Simulation summary

Task: estimate the PBEsol, quasi-harmonic to first order result for AcRu₄P₁₂ in Im-3.
Answer: orientationally averaged linear TEC α at room temperature (GGA-PBEsol) 6.2 10⁻⁶/K, average linear thermal expansion coefficient from 300 to 1000 K calculated with PBEsol 7.1 10⁻⁶/K, average Grüneisen parameter at room temperature (PBEsol) 1.41 and isochoric thermal pressure coefficient at room temperature calculated with the PBEsol functional 3.22 MPa/K

Experimentally, GeSe (Pnma) has a refractive index of 4.25 (at 589 nm).
Q: What does r2SCAN, of the electrons alone, at long wavelengths give for GeSe in Cmcm?
A: The optical anisotropy Δn is 2.797 and the real part of the refractive index is 5.170.

Task: estimate the r2SCAN meta-GGA result for Hg₂GeO₄ in Fddd.
Answer: density 8.60 g/cc, decomposition energy (negative if stable) 2 meV per atom and crystal binding energy relative to isolated atoms 3.32 eV/atom

Q: What does HSE06 hybrid DFT give for BiCdSe₂I in C2/m?
A: The computed Eg (direct) is 2.04 eV.

Task: estimate the G0W0 from r2SCAN result for LiIO₂F₂ in Cmcm (start: r²SCAN).
Answer: minimum direct G0W0 band gap (r2SCAN starting point) 7.30 eV and G₀W₀/r²SCAN gap difference Eg(direct) − Eg(fundamental) 0.30 eV

Q: What does r2SCAN+rVV10 give for Rb2CuRhCl6 in P-3m1?
A: The net magnetization is 0.00 μ_B/atom.

Task: estimate the r2SCAN meta-GGA result for SrCaIBr3 in P21.
Answer: formation energy -2.23 eV/atom

Q: What does phonons alone in r2SCAN, at 300 K give for ZrNiSiH in P3m1?
A: The electron λ_mfp (300 K, r2SCAN) is 3.2 nm.

Task: estimate the Boltzmann equation in PET-MAD, on a structure that the potential relaxed and DFT didn't result for AcBr₃ in P6₃/m (temperature: 300).
Answer: average lattice thermal conductivity at room temperature from the Boltzmann transport equation with a machine-learned potential 0.98 W/(m·K), largest principal value of the lattice thermal conductivity tensor at room temperature (machine learning interatomic potential, phonon BTE) 1.52 W/(m·K), lowest directional lattice thermal conductivity at room temperature from the Boltzmann transport equation with a machine-learning interatomic potential 0.72 W/(m·K), lattice thermal conductivity anisotropy ratio κ_max/κ_min at room temperature (BTE, machine-learned potential) 2.12, average lattice thermal conductivity without isotope scattering at room temperature from the Boltzmann transport equation with a machine-learned interatomic potential 0.99 W/(m·K) and mean ratio of phonon linewidth to phonon frequency at room temperature from the Boltzmann equation with MLIP force constants 3.7 %

Task: estimate the r2SCAN meta-GGA result for LiRhH in P4/mmm.
Answer: formation energy -0.23 eV/atom

Task: estimate the r2SCAN meta-GGA result for KCu₂GaS₃ in Ama2.
Answer: average volume per atom 20.4 A^3/atom

Task: estimate the r2SCAN meta-GGA result for CaMg₂F₆ in P-31m.
Answer: average volume per atom 12.5 A^3/atom